Calculated properties

Compound	Case	Functional	Remark	Nearest-neighbor Br-Ti distance (charge state +1) [angstrom]	off-center distance of the Br dopant, charge state +1 [angstrom]	Nearest-neighbor Br-Ti distance (charge state 0) [angstrom]	off-center distance of the Br dopant, charge state 0 [angstrom]
tetragonal barium titanate	oxygen-site bromine (Br_O), site 1b, first coordination shell 2 × Ti, average site–Ti distance 2.05 Å	DFT-HSE06	the perfect host is probably unstable at 0 K	2.44	0.09	2.44	0.10